First-principles data

PBEsol gives the (100) facet of Ti2Al3 intermetallic (No. 139) (8.3 Å slab) an E_vac − EF of 3.7 eV. SOGGA gives the (100) facet of zirconium titanium germanide (Zr2Ti3Ge4) (No. 14) (13.0 Å slab) an E_vac − EF of 4.7 eV. HSE06 predicts that the (100) facet of zirconium molybdenum nitride (Zr2MoN3) (No. 12) (5.7 Å slab) has an E_vac − EF of 3.1 eV. BLYP gives the (11-20) facet of Cu4Al3 intermetallic (No. 160) (4.1 Å slab) an E_vac − EF of 3.8 eV.